{"compound": "rhombohedral Bi3Te4(10-11) surface", "space_group": "R-3m", "system": "Te termination above Bi, Te and Bi", "method": "r²SCAN+rVV10", "surface energy [J m⁻²]": 0.42}
{"compound": "Nb5Te4", "space_group": "I4/m", "system": "(110) surface, ending in Te over Nb", "method": "DFT-r2SCAN", "surface energy [J m⁻²]": 0.36}
{"compound": "Ba2Mg3Si4", "space_group": "C2/m", "system": "(20-1) surface, ending in Mg over Si and 2 Si", "method": "DFT-r2SCAN", "surface energy [J m⁻²]": 0.70}
{"compound": "orthorhombic WGe2(100) surface", "space_group": "Pnma", "system": "Ge termination above Ge and 2 W", "method": "DFT-r2SCAN", "surface energy [J m⁻²]": 1.95}
{"compound": "hexagonal Y2Ru3Ir(0001) surface", "space_group": "P63/mmc", "system": "a half-occupied layer of Ir termination above Y", "method": "DFT-r2SCAN", "surface energy [J m⁻²]": 2.07}
{"compound": "wurtzite-stannite Cu2CdSiSe4(120) surface", "system": "CuSe termination above CdSe and Se", "method": "DFT-r2SCAN", "surface energy [J m⁻²]": 0.24}
{"compound": "hexagonal Ba12Cl5F19(10-10) surface", "space_group": "P-62m", "system": "F termination above Ba", "method": "DFT-r2SCAN", "surface energy [J m⁻²]": 0.55}
{"compound": "α-Sr2V2O7", "space_group": "P-1", "system": "(010) surface, ending in O over 2 O", "method": "DFT-r2SCAN", "surface energy [J m⁻²]": 0.45}
{"compound": "orthorhombic BaAg2Te2(210) surface", "space_group": "Pnma", "system": "Te termination above Te and Ba", "method": "r²SCAN+rVV10", "surface energy [J m⁻²]": 0.57}
{"compound": "triclinic C8H11NO7(10-1) surface", "space_group": "P-1", "system": "H termination above H2O", "method": "r²SCAN+rVV10", "surface energy [J m⁻²]": 0.18}
{"compound": "ThCr2Si2-type BaRh2As2(103) surface", "system": "Rh termination above As", "method": "DFT-r2SCAN", "surface energy [J m⁻²]": 0.75}
{"compound": "monoclinic Ca2ScWO6(10-1) surface", "space_group": "P21/c", "system": "O termination above O and O", "method": "r²SCAN+U", "surface energy [J m⁻²]": 1.34}